According to PBE with spin-orbit coupling, by independent particles and with the shift to HSE06's gap, where absorption reaches 1 per μm, KY2CuS4 [Cmcm] (gap: HSE06, wavelength: 589, thickness: 500) (remark: by direct transitions alone, 0.33 eV above the indirect gap) has an E(α = 1 μm⁻¹) with SOC of 2.26 eV.
According to PBE with spin-orbit coupling, by independent particles and with the shift to HSE06's gap, where absorption reaches 1 per μm, PtS2 [P2_1/c] (gap: HSE06, wavelength: 1550, thickness: 500) (remark: by direct transitions alone, 0.18 eV above the indirect gap) has an E(α = 1 μm⁻¹) with SOC of 2.57 eV.
At the PBE with spin-orbit coupling, by independent particles and with the shift to HSE06's gap, where absorption reaches 1 per μm level, GaCu2S2Br [I-4m2] (gap: HSE06, wavelength: 589, thickness: 500) shows an E(α = 1 μm⁻¹) with SOC of 1.67 eV.